Simulation summary

La$_2$PtSe [P4/mmm, no. 123]
functional: HSE
lowest Γ-point phonon frequency excluding acoustic modes (imaginary reported as negative): 61.55 1/cm

marcasite FeTe$_2$ [Pnnm, no. 58], at 3 GPa
functional: PET-OMAD-S (machine-learned potential)
remark: without LO-TO splitting
highest Γ-point phonon frequency: 279 1/cm

ScHfIr$_2$ [P4/mmm, no. 123]
functional: SevenNet-l3i5 (machine-learned potential)
single-crystal elastic constant C44: 44.38 GPa
polycrystalline Poisson's ratio ν (Hill average): 0.428

BSeCl [Amm2], +2% uniaxial strain along [010], other dimensions held
functional: HSE06+D3
remark: without LO-TO splitting
highest Γ-point phonon frequency: 1014 1/cm